Calculated properties

DFT-PBE predicts that LiClO4 (F-43m) has a theoretical minimum vertical gap between the valence and conduction bands of 4.43 eV.

DFT-r2SCAN predicts that W2TaGeC (Cmcm) has a magnetization M of 0.00 μB/atom.

DFT-r2SCAN gives Co2In2Cr7S16 (R3m) a magnetization M of 0.67 μB/atom.

r2SCAN+U fit to orders, Monte Carlo predicts that Na3Fe2(PO4)3 (C2/c) (transition: Néel) has a Néel temperature from energy mapping of 55 K.